Compound & Space group & Method & Remark & Result \\
\hline
GeSi$_{11}$ & Pmm2 & r²SCAN & - & a-axis length 3.860 Å; unit-cell edge length b 11.59 Å; c 5.451 Å; ρ$_{calc}$ 2.600 g/cm³; average nearest-neighbour interatomic distance 2.357 Å \\
MoAl2 & Cmmm & HSE & without LO-TO splitting & highest optical phonon frequency at Γ 424 cm^-1 \\